First-principles data

EuCo$_{2}$Si$_{2}$ in I4/mmm, no. 139 by DFT (r2SCAN) -> volume 15 Å³ per atom